Calculated properties

Interstitial H at the extrinsic stacking fault on (111) in Ge (Fd-3m) (charge +1, relative to its lowest site in the bulk) was studied in PBEsol on rescaled r²SCAN geometries (VASP) (remark: not checked against measurements), where its site energy ΔE for 2-fold Ge coordination, 1.7 Å from the central plane of the planar defect equals -0.029 eV and its site energy ΔE for 2-fold Ge coordination, 3.3 Å from the central plane of the planar defect equals -0.099 eV.